Task: estimate the DFT-PBEsol result for the (010) face of Mo3Al intermetallic (Immm) (8.8 Å film).
Answer: mean distance to the nearest neighbour 2.619 Å, distance between the film's outermost nuclei 6.615 Å and shortest distance between two atoms 2.575 Å